Within rMS-RPBEl, Cs2Ag2ZnHgSe4 in C222, #21 (remark: doubtful: the cell and its end members may not have kept one structure) is found to have an energy of mixing from CsAgHgSe2 and CsAgZnSe2 in the I-4m2 structure of -10.26 meV/atom.